Calculated properties

crystal; symmetry; case; method; remark; average lattice thermal conductivity at 300 K (BTE, r2SCAN+U) with the atomic mass of one element changed [W/mK]; largest principal value of the r2SCAN+U BTE lattice thermal conductivity tensor at 300 K after mass substitution on one element [W/mK]; minimum over directions of the lattice thermal conductivity κ_l at 300 K from r2SCAN+U Boltzmann transport with mass substitution on one element [W/mK]; ratio of highest to lowest directional lattice thermal conductivity at 300 K from the Boltzmann transport equation with r2SCAN+U and a modified atomic mass for one element; mean lattice thermal conductivity κ_l at 300 K with all elements monoisotopic and one assigned a different mass (Boltzmann transport, r2SCAN with a Hubbard U) [W/mK]; κ_L along a at 300 K (r2SCAN+U BTE, one element's mass changed) [W/mK]
GdH2Br; R-3m; temperature: 300, mass of: H, mass: 19.0; Boltzmann equation in r²SCAN+U+rVV10, with H's mass set to 19; without scattering by spins; 4.52; 6.10; 1.36; 4.49; 4.55; 6.10